Compound	Symmetry	System	Method	Remark	Orientationally averaged effective hole mass (harmonic average) [m0]
ZnBiSbTe4	-	sheet	DFT (PBEsol)	-	0.363
Ge1 N2 O1 Si1	P2_1	ε_biax = +1.5% in the (100) plane, all other strains zero	DFT (r2SCAN)	doubtful	4.591